Calculated properties

Task: estimate the rev-vdW-DF2 result for hexagonal Sb₂Te [P3̄m1, #164] (+2% biaxial strain in the (0001) plane).
Answer: average volume per atom 32.5 Å3/atom

Task: estimate the r2SCAN+D3(BJ) result for 3R-GaSe (+3% shear strain between [11-20] and [1-100]).
Answer: lowest zone-center optical phonon frequency (negative if imaginary) 58.93 cm⁻¹